Simulation summary

| Compound | System | Method | Remark | Segregation energy from the same defect in bulk MoSi2 (negative if bound) [eV] |
|---|---|---|---|---|
| diffusion of the pair of substitutional As and a vacancy on Si sites along the (114)[1-10] symmetric tilt grain boundary in C11b MoSi2 | - | DFT (PBEsol) | not checked against measurements | -2.47 |
| diffusion of the Si self-interstitial along the coincidence interface of tetragonal MoSi2(110) with N-terminated TiN(111) | near-coincidence 4:9 cell, rotated through 0.1°, TiN layer under 0.9% and 0.6% in-plane strain | DFT (PBEsol) | the same calculation in r2SCAN missed its lab check; an idealized interface | -5.35 |